First-principles data

Within r2SCAN with spin–orbit coupling, antimony telluride (P-3m1) (remark: The undoped crystal's own electrons and holes change the coefficient by 10 μV/K or more up to 10¹⁸ per cm³ at 300 K, up to 10¹⁹ at 600 K and up to 10²⁰ at 900 K, and the second set's often at heavier doping and lower temperature too. Those values hang on the gap, and on giving electrons and holes the same relaxation time. r2SCAN usually makes a gap too narrow. HSE06 gives these bands a gap of 0.16 eV) is found to have a S_a (undoped, 300 K) of -38 μV/K, a S_a (undoped, 600 K) of -34 μV/K, a S_a (undoped, 900 K) of -25 μV/K, an undoped c-axis Seebeck coefficient at 300 K of 204 μV/K, an undoped c-axis Seebeck coefficient at 600 K of 228 μV/K and an undoped c-axis Seebeck coefficient at 900 K of 163 μV/K.